compound & case & theory & remark & result \\
\hline
clean (111) surface of copper & tricarbonyl(trimethylenemethane)ruthenium adsorbed on a full inhibitor layer of 1,2,4-triazole (bound by triazole → C2H2N3* + ½ H2; 5.4 per nm²), less one molecule per cell,, 1.48 nm² of surface per supercell & transition-state theory on r²SCAN+rVV10 & not checked against measurements; the inhibitors move aside, over an unknown barrier; with estimated vibrations & molecular desorption activation energy from the local Arrhenius slope at 250 °C 0.49 eV; log₁₀ of the Arrhenius prefactor for desorption of the intact molecule, in s⁻¹, at 250 °C 17.6; base-10 logarithm of the rate constant for desorption of the intact molecule in s⁻¹ at 150 °C 11.7; base-10 logarithm of the rate constant for desorption of the intact molecule in s⁻¹ at 250 °C 12.8 \\
bare amorphous Al2O3 & reaction [C6H5N]H* + Ru(EtCp)2 → [C6H5N]Ru(EtCp)* + EtCpH (Ru(EtCp)2 = bis(ethylcyclopentadienyl)ruthenium) at a full inhibitor layer of aniline (bound by aniline → C6H6N* + H*; 2.7 per nm²), less one molecule per cell,, 1.11 nm² cell, gas at 10 Pa & transition-state theory on ωB97M-V//r²SCAN+rVV10 & not checked against measurements; crowded by its periodic images; one patch of a glass that a learned potential made; with estimated vibrations & kB T² d ln k/dT for the reaction from the adsorbed state at 250 °C 4.19 eV; log10 of the rate constant from the adsorbed state in s⁻¹ at 250 °C -26.7 \\
clean (0001) surface of ruthenium & reaction [C5H6O2]H* + Ru(EtCp)2 → [C5H6O2]Ru(EtCp)* + EtCpH (Ru(EtCp)2 = bis(ethylcyclopentadienyl)ruthenium) at a full inhibitor layer of acetylacetone (enol) (bound by Hacac → C5H7O2* + ½ H2; 2.5 per nm²), less one molecule per cell,, 10 Pa gas pressure, 1.57 nm² cell & transition-state theory on optB88-vdW//r²SCAN+rVV10 & not checked against measurements; a higher saddle may lie on the way; no saddle was found; the products lie above the transition state; with estimated vibrations & log10 of the net turnover frequency in s⁻¹ at 350 °C, neglecting competing reactions 0.9 \\
pristine TiN(100) & reaction [C3H4F3S]* + Ru(tmm)(CO)3 → [C3H4F3S]Ru(tmm)(CO)2* + CO (Ru(tmm)(CO)3 = tricarbonyl(trimethylenemethane)ruthenium) at a full inhibitor layer of CF3C2H4SH (bound by CF3C2H4SH → C3H4SF3* + ½ H2; 5.6 per nm²), 10 Pa gas pressure, 1.78 nm² cell & transition-state theory on optB88-vdW//r²SCAN+rVV10 & not checked against measurements; from a constrained structure, not a true saddle; the final products' energy is unknown; with estimated vibrations & log10 of the net turnover frequency in s⁻¹ at 150 °C, neglecting competing reactions -95.3; log10 of the net turnover frequency in s⁻¹ at 250 °C, neglecting competing reactions -77.5; log10 of the net turnover frequency in s⁻¹ at 350 °C, neglecting competing reactions -65.5 \\
amorphous SiO2 with 4.1×10¹⁴ OH/cm² & reaction Si(OH)(OtBu)3 → C12H27O4Si* + H* (by O-H scission; Si(OH)(OtBu)3 = tris(tert-butoxy)(hydroxy)silane) at a full inhibitor layer of (dimethylamino)trimethylsilane (bound by SiMe3(NMe2) + H* → SiC3H9* + C2H7N; 2.8 per nm²), less one molecule per cell,, 1.45 nm² of surface per supercell & r²SCAN+rVV10 & not checked against measurements; one patch of a glass that a learned potential made; the slab has a lower form & ETS relative to the separated reactants 0.76 eV; ΔE‡ (from the adsorbed state) 1.69 eV; ΔETS, inhibited minus uninhibited surface, each at its best site 1.02 eV; E(adsorbed products) − E(separated reactants) -1.00 eV \\
amorphous HfO2 with 6.7 OH per nm² & reaction O-[C6H12BO2]* + HfCl4 → O-HfCl3* + [C6H12BO2]Cl at a full inhibitor layer of pinacolborane (bound by HBpin + H* → BC6H12O2* + H2; 3.3 per nm²), 1.19 nm² cell, gas at 10 Pa & transition-state theory on ωB97M-V//r²SCAN+rVV10 & not checked against measurements; a surface atom is drawn up, over an unknown barrier; an unconfirmed saddle; includes a rearrangement of the surface; one patch of a glass that a learned potential made; other bonds change too; the top may be a constrained point on the way into the layer; with estimated vibrations & kB T² d ln k/dT for the reaction from the adsorbed state at 250 °C 1.39 eV; log10 of the rate constant from the adsorbed state in s⁻¹ at 250 °C -2.0; log kb (base 10, backward reaction, s⁻¹) at 250 °C 4.0; lg of the reactive collision probability at the surface at 250 °C -14.8 \\
H/Si0.5Ge0.5(100)-(2×1) (two H per dimer, one on each atom) & reaction Si-H* + MoCl5 → Si-MoCl4* + HCl, 10 Pa gas pressure, 1.22 nm² cell & transition-state theory on optB88-vdW//r²SCAN+rVV10 & r2SCAN+rVV10 missed its lab check on sticking probabilities; one random arrangement of the alloy; with estimated vibrations & log10 of the rate constant from the adsorbed state in s⁻¹ at 250 °C 5.1 \\
clean (110) surface of tungsten & reaction LaCp3 → C15H14La* + H* (by C-H scission; LaCp3 = tris(cyclopentadienyl)lanthanum) at a full inhibitor layer of aniline (bound by aniline → C6H6N* + ½ H2; 2.7 per nm²), 1.48 nm² of surface per supercell & r²SCAN+rVV10 & an unconfirmed saddle; the inhibitors move aside, over an unknown barrier & q_Bader of the reacting W atom at the transition state 0.29 e; q_Bader of the reacting C atom at the transition state -0.38 e; q_Bader of the reacting H atom at the transition state -0.12 e \\
clean (110) surface of molybdenum & Si(NCO)4 adsorbed on a full inhibitor layer of aniline (bound by aniline → C6H6N* + ½ H2; 2.6 per nm²), less one molecule per cell,, 1.54 nm² of surface per supercell & transition-state theory on rev-vdW-DF2//r²SCAN+rVV10 & not checked against measurements; with estimated vibrations & molecular desorption activation energy from the local Arrhenius slope at 250 °C 2.77 eV; base-10 logarithm of the rate constant for desorption of the intact molecule in s⁻¹ at 150 °C -9.4; base-10 logarithm of the rate constant for desorption of the intact molecule in s⁻¹ at 250 °C -3.0; base-10 logarithm of the rate constant for desorption of the intact molecule in s⁻¹ at 350 °C 1.3 \\
bare Co(0001) & dicarbonyl(cyclopentadienyl)cobalt adsorbed on a full inhibitor layer of (dimethylamino)trimethylsilane (bound by SiMe3(NMe2) → SiC5H14N* + ½ H2; 2.0 per nm²), 1.47 nm² cell & transition-state theory on optB88-vdW//r²SCAN+rVV10 & not checked against measurements; with estimated vibrations & molecular desorption activation energy from the local Arrhenius slope at 250 °C 1.64 eV; base-10 logarithm of the rate constant for desorption of the intact molecule in s⁻¹ at 150 °C -1.0; base-10 logarithm of the rate constant for desorption of the intact molecule in s⁻¹ at 250 °C 2.8; base-10 logarithm of the rate constant for desorption of the intact molecule in s⁻¹ at 350 °C 5.3 \\
bare cubic TaN(100), distorted & HfCl4 adsorbed on a full inhibitor layer of (dimethylamino)trimethylsilane (bound by SiMe3(NMe2) → SiC5H14N* + ½ H2; 1.9 per nm²), 1.54 nm² cell & r²SCAN+rVV10 & its electronic state is in doubt; the ideal slab's distortion is peculiar to this cell & closest approach of the molecule's Cl to any surface Ta atom 2.57 angstrom; closest approach of the molecule's Hf to any surface N atom 2.02 angstrom; precursor Hf height relative to the top of the undisturbed layer (highest heavy atom) -2.1 angstrom; net QTAIM (Bader) charge of the adsorbed species -0.39 e \\
amorphous MoO3 slab with a surface OH density of 4.1 per nm², modeling the native oxide on molybdenum & reaction O-H* + Ru(PhEt)(Et-chd) → O-Ru(Et-chd)(PhEt·H)* (Ru(PhEt)(Et-chd) = (1-ethyl-1,4-cyclohexadiene)(ethylbenzene)ruthenium), 1.46 nm² of surface per supercell & HSE06-D3(BJ)//r²SCAN+rVV10 & not checked against measurements; one patch of a glass that a learned potential made & E(adsorbed products) − E(separated reactants) -1.40 eV \\
disordered RuO2/Ru(0001) with 3.8 OH nm⁻², a stand-in for ruthenium's native oxide & (cyclopentadienyl)trimethoxohafnium adsorbed, 1.57 nm² of surface per supercell & rev-vdW-DF2//r²SCAN+rVV10 & not checked against measurements; includes a change of the surface's moments; includes a rearrangement of the surface; its electronic state is in doubt; one patch of a glass that a learned potential made & adsorption energy of the intact molecule, negative when bound -1.98 eV \\
(0001) face of beta-Si3N4 carrying 6.0 silicon-hydrogen bonds and 6.0 NH groups per square nanometre & bis(cyclopentadienyl)ruthenium adsorbed, 10 Pa gas pressure, 1.50 nm² cell & transition-state theory on optB88-vdW//r²SCAN+rVV10 & not checked against measurements & log₁₀ of the equilibrium fractional surface coverage of the undissociated molecule at 250 °C, reactions excluded -6.5 \\
ZnO(0001) (wurtzite, hydroxylated, bridging OH 5.6/nm²) & reaction O-H* + HfCp(NMe2)3 → O-Hf(C5H5)(NMe2)2* + HNMe2 (HfCp(NMe2)3 = (cyclopentadienyl)tris(dimethylamido)hafnium), 1.08 nm² of surface per supercell & r²SCAN+rVV10 & other bonds change too; the polar slab has an unscreened field & q_Bader of the reacting H atom at the transition state 0.55 e; q_Bader of the reacting Hf atom at the transition state 2.51 e; q_Bader of the reacting N atom at the transition state -1.22 e \\
bare Pt(111) & reaction Ru(tmm)(CO)3 → C7H5O3Ru* + H* (by C-H scission; Ru(tmm)(CO)3 = tricarbonyl(trimethylenemethane)ruthenium) at a full inhibitor layer of butanal (bound by butanal → C4H7O* + ½ H2; 5.4 per nm²), 1.67 nm² cell & rev-vdW-DF2//r²SCAN+rVV10 & not checked against measurements; the inhibitors move aside, over an unknown barrier; the reference layer relaxed to a lower form & E(adsorbed products) − E(separated reactants) 2.50 eV \\